Simulation summary

[DFT (PBEsol)] K8Na3Tl13 (R-3m): heat of formation = -0.15 eV per atom
[r²SCAN+SOC] triclinic GaAlZn2Ag2Se6 (P1) (remark: doubtful: it includes the strain energy of another functional's geometry): heat of formation = -0.68 eV per atom